- MgO [Fm-3m], vanadium (V, which isn't a vacancy) on Mg's site, in the growth that favours it most, with chemical potentials relative to the elements of -0.08 eV for V and -1.49 eV for Mg: r2SCAN with HSE06 band edges (remark: not checked against measurements) formation energy with Fermi level at valence band top (charge +2) -5.69 eV, formation energy with Fermi level at valence band top (charge +1) -3.60 eV, formation energy with Fermi level at valence band top (charge 0) 0.16 eV, formation energy with Fermi level in mid gap -0.33 eV